Crystal	Space group	expt.	Functional	Modulus of rigidity (G) [GPa]	Young's modulus (Y) [GPa]
sillimanite (Al2SiO5)	-	shear modulus 91.5 GPa (sillimanite, single crystal, 298 K, isotropic average), Young's modulus 236 GPa (sillimanite, single crystal, isotropic average)	r2SCAN	94	239
RbSrBiF6	No. 8	-	r2SCAN+U	22	58
VBe2C2	No. 164	-	r2SCAN	229	521
LuCu	No. 63	-	r2SCAN	20.9	57.7